Computed values

| Formula | Symmetry | Functional | ΔE_f [eV atom⁻¹] |
|---|---|---|---|
| tetragonal CdCuZn2Se4 (cadmium copper zinc selenide) | I-42m, #121 | LDA | -0.35 |
| tetragonal Ag4InSn2Sb (silver indium tin antimonide) | I4/mmm, #139 | GAM | 0.34 |